Simulation summary

| Formula | Space group | Method | Remark | Result |
|---|---|---|---|---|
| hexagonal Cd(OH)Cl (cadmium hydroxychloride) | No. 186 | r2SCAN+rVV10 | - | valence-band hole effective mass within the ab plane 1.8 m_e; mh* along c 3.3 m_e |
| tetragonal Zn3Hf2Mg | No. 123 | r²SCAN | - | D(EF) 0.65 per eV per atom |
| rhombohedral In3Ag8Sr | No. 160 | r²SCAN | - | mean Bader atomic volume of strontium 18.4 Å^3; mean Bader atomic volume of silver 19.9 Å^3; mean Bader atomic volume of indium 24.0 Å^3 |
| tetragonal InMgCa2 | No. 123 | r²SCAN | - | nearest-neighbour Ca–In distance 3.36 Å; nearest-neighbour Ca–Mg distance 3.36 Å |
| triclinic C11H10O2 | No. 2 | r2SCAN + spin-orbit coupling | - | valence-band spin splitting 0.00 meV; valence-band spin-splitting constant 0.00 eV Å; SOC-induced conduction-band spin splitting 0.00 meV; spin-splitting coefficient αCB 0.00 eV Å |
| trigonal Ta4Sr5O15 | No. 165 | r²SCAN | - | 11 component of the elastic stiffness tensor in Voigt notation 270 GPa; 12 component of the elastic stiffness tensor in Voigt notation 108 GPa; 13 component of the elastic stiffness tensor in Voigt notation 80.4 GPa; 33 component of the elastic stiffness tensor in Voigt notation 190 GPa; 44 component of the elastic stiffness tensor in Voigt notation 68.8 GPa; 14 component of the elastic stiffness tensor in Voigt notation 15.1 GPa |
| rhombohedral AuPt2PdSc4 | No. 166 | r²SCAN | - | 11 component of the elastic stiffness tensor in Voigt notation 194 GPa; 12 component of the elastic stiffness tensor in Voigt notation 107 GPa; 13 component of the elastic stiffness tensor in Voigt notation 104 GPa; 33 component of the elastic stiffness tensor in Voigt notation 185 GPa; 44 component of the elastic stiffness tensor in Voigt notation 41.7 GPa; 14 component of the elastic stiffness tensor in Voigt notation -4.3 GPa |
| Hf6CoAs2 | P-62m | r²SCAN | - | absolute value of the nuclear quadrupole coupling constant of arsenic 24.0 MHz; highest pure quadrupole resonance frequency of arsenic 12.0 MHz |
| hexagonal Ti3SiC2 (titanium silicon carbide) | No. 194 | r²SCAN | - | colour parameter L* 77; CIELAB a* (+ red, − green) 0.00; color parameter b* 2; metric chroma C*ab 2 |
| monoclinic PtN4H6O4 | No. 12 | r2SCAN + spin-orbit coupling | - | valence-band spin splitting 0.00 meV; valence-band spin-splitting constant 0.00 eV Å; SOC-induced conduction-band spin splitting 0.00 meV; spin-splitting coefficient αCB 0.00 eV Å |
| orthorhombic AgCoY | No. 63 | r²SCAN | metallic, and in good metals electrons carry most of the heat | bulk/shear modulus ratio 2.55; longitudinal wave speed cL 3.94 km s⁻¹; transverse sound velocity 2.00 km s⁻¹; Debye-averaged speed of sound 2.24 km s⁻¹; TD 247 K; theoretical minimum κL 0.61 W m⁻¹ K⁻¹ |
| NiRh3Ga4 | Fmmm | r²SCAN | - | average interband ε₂ between 800 and 2500 nm 19 |
| orthorhombic MoPaSc2O8 | No. 65 | r²SCAN | - | effective electron mass in the a direction 6.6 m_e; b-axis electron effective mass 8.3 m_e; conduction-band effective mass along c 11 m_e |
| monoclinic Zn2Cu2Pd7 | No. 12 | r²SCAN | - | partial DOS of Pd 4d states at EF per eV and Pd atom 0.42; partial DOS of Cu 3d states at EF per eV and Cu atom 0.13; partial DOS of Zn 3d states at EF per eV and Zn atom 0.006 |
| orthorhombic CaEr2S4 (calcium erbium sulfide) | No. 62 | r2SCAN shifted to the HSE06 gap | - | refractive index na at 589 nm 2.49; b-axis refractive index at 589 nm 2.52; nc(589 nm) 2.43 |
| orthorhombic Ag3Ba2Ge | No. 25 | r²SCAN | - | 5p orbital population per Ba atom (occupied states) 6.0; Ba 5p-band center vs. EF (occupied states) -13.95 eV; 4d orbital population per Ag atom (occupied states) 9.9; Ag 4d-band center vs. EF (occupied states) -4.89 eV; 4s orbital population per Ge atom (occupied states) 1.7; Ge 4s-band center vs. EF (occupied states) -8.00 eV |